Calculated properties

At the rev-vdW-DF2 level, Mn_Mo in free-standing monolayer 2H-MoTe2 (remark: its spin or shape changed in this method; such values missed their lab check) shows a (1+/0) charge transition level above the VBM of 0.20 eV, a donor ionization energy (1+/0) of 0.90 eV, a Fermi-level position of the +1/0 charge-state transition, with the vacuum level as zero of -4.88 eV, an acceptor ionization energy (0/1-) of 0.93 eV, a (0/1-) charge transition level below the CBM of 0.18 eV and a Fermi-level position of the 0/-1 charge-state transition, with the vacuum level as zero of -4.15 eV.
At the DFT-r2SCAN level, W on Al's site in α-Al2O3 (R-3c) (in its lowest form at each charge) (remark: not checked against measurements) shows a (1+/0) charge transition level above the VBM of 3.57 eV, a pressure dependence of the (+1/0) level above E_V, d(E_T − E_V)/dP of 5 meV/GPa and a pressure coefficient of E_C − ε(+1/0) of 45 meV/GPa.
According to r²SCAN with HSE06 band edges, Mo at an interstitial site (Mo_i) in hexagonal GeO2 (remark: a lower state may be missing; less sure for a partly filled d or f shell; an unsure finite-size correction; the host's gap may be too narrow) has a (5+/4+) charge transition level above the VBM of 1.18 eV, a (5+/4+) charge transition level below the CBM of 4.31 eV, a (4+/3+) charge transition level above the VBM of 1.54 eV, a (4+/3+) charge transition level below the CBM of 3.94 eV, a (3+/2+) charge transition level above the VBM of 2.95 eV and a (3+/2+) charge transition level below the CBM of 2.53 eV.
According to r²SCAN with HSE06 band edges, Ta on the B site (Ta_B) in c-BAs (remark: spin-orbit coupling matters here, and is left out; less sure for a partly filled d or f shell) has a (1+/0) charge transition level above the VBM of 0.77 eV, a donor ionization energy (1+/0) of 1.06 eV, an acceptor ionization energy (0/1-) of 1.27 eV and a (0/1-) charge transition level below the CBM of 0.55 eV.
At the G0W0@r²SCAN + r²SCAN+rVV10 relaxation energies level, F on the Se site (F_Se) in monoclinic As2Se3 (site 4e (2 × As, mean bond length 2.41 Å)) (remark: not converged with the cell's size; not checked against measurements) shows an acceptor ionization energy (0/1-) of 1.20 eV.
At the DD-RSH-CAM level, Ag on the Si site (Ag_Si) in zinc-blende GeSi (remark: less sure for a partly filled d or f shell) shows a (1+/0) charge transition level above the VBM of 0.27 eV, a donor ionization energy (1+/0) of 0.74 eV, an acceptor ionization energy (0/1-) of 0.63 eV and a (0/1-) charge transition level below the CBM of 0.38 eV.
According to DD-RSH-CAM, As at an interstitial site (As_i) in B4C (Cm) (remark: a lower state may be missing; this method missed its lab check) has a (1-/3-) charge transition level above the VBM of 3.51 eV and a (1-/3-) charge transition level below the CBM of 0.51 eV.
At the DFT-HSE06 level, a vacancy of O in InGaZnO4 (P2/m) (with its cations ordered, on the O site with 1 Ga + 3 In neighbours at a mean 2.15 Å, net spin 0 μB at charge +2 and 1 μB at charge +1, in a metastable form at charge +1) (remark: one charge is never the lowest (negative U)) shows a (2+/1+) charge transition level above the VBM of 2.83 eV and a (2+/1+) charge transition level below the CBM of 0.19 eV.
At the r²SCAN+rVV10 with HSE06 band edges level, Cu on the Mo site (Cu_Mo) in 2H-MoS2 (P63/mmc) (remark: less sure for a partly filled d or f shell; this method missed its lab check) shows an acceptor ionization energy (0/1-) of 0.53 eV, a (0/1-) charge transition level below the CBM of 0.94 eV, a (1-/2-) charge transition level above the VBM of 1.10 eV and a (1-/2-) charge transition level below the CBM of 0.38 eV.
According to r²SCAN with HSE06 band edges, Ti on the Nb site (Ti_Nb) in ferroelectric LiNbO3 (R3c) (remark: less sure for a partly filled d or f shell; the host's gap is unsure; this method missed its lab check) has a (3+/2+) charge transition level above the VBM of 0.94 eV and a (3+/2+) charge transition level below the CBM of 4.09 eV.
At the DFT-r2SCAN level, nitrogen incorporated in place of oxygen in an amorphous In-Zn-O network (In-to-Zn ratio of 1 to 5) (site: O, original coordination: 4 Zn (1.93, 1.99, 2.04, 2.07 Å)) (remark: a learned potential made the glass; not checked against measurements, and a related check on crystals missed; one site in one model; in a larger cell the conduction band may take its electrons) shows a (1+/1-) charge transition level above the VBM of 0.72 eV.
According to DFT-HSE06, F on O's site in α-quartz SiO2 (P3221) (net spin 1 μB at charge 0 and 0 μB at charge -1, in a metastable form at charge 0) (remark: one charge is never the lowest (negative U); it has rearranged away from the named sites) has an acceptor ionization energy (0/1-) of 4.65 eV and a (0/1-) charge transition level below the CBM of 3.17 eV.
According to DFT-HSE06, O on the As site (O_As) in zinc-blende GaAs (remark: spin-orbit coupling matters here, and is left out; this method missed its lab check) has a (1+/1-) charge transition level above the VBM of 0.96 eV and a (1+/1-) charge transition level below the CBM of 0.39 eV.
At the r²SCAN+rVV10 level, Ta on W's site in free-standing monolayer 2H-WSe2 (remark: depends on the cell's size; such values missed their lab check) shows an acceptor ionization energy (0/1-) of 0.45 eV, a (0/1-) charge transition level below the CBM of 1.25 eV and a Fermi-level position of the 0/-1 charge-state transition, with the vacuum level as zero of -4.89 eV.
According to DD-RSH-CAM, La on the Mo site (La_Mo) in 2H-MoSe2 (remark: the carriers may be the host's own; not converged with the cell's size; less sure for a partly filled d or f shell; this method missed its lab check) has an acceptor ionization energy (0/1-) of 0.41 eV and a (0/1-) charge transition level below the CBM of 0.98 eV.
At the HSE06 (relaxed in HSE06) level, nitrogen incorporated in place of oxygen in an amorphous oxide of In, Ga and Zn in the atomic ratio 10:1:1 (O site with d(O–Ga) = 1.83 Å, d(O–Zn) = 1.94 Å, d(O–In) = 2.13 Å in the defect-free cell) (remark: a learned potential made the glass; not checked against measurements, and a related check on crystals missed; one site in one model; may include the glass's own relaxation; the glass itself moved as HSE06 relaxed it) shows a (1+/1-) charge transition level above the VBM of 1.84 eV.